{"compound": "NaBa6", "space_group": "#2", "method": "r²SCAN", "formation energy [eV per atom]": 0.00}
{"compound": "Cu3ScSe3", "space_group": "#148", "method": "r²SCAN", "formation energy [eV per atom]": -0.78}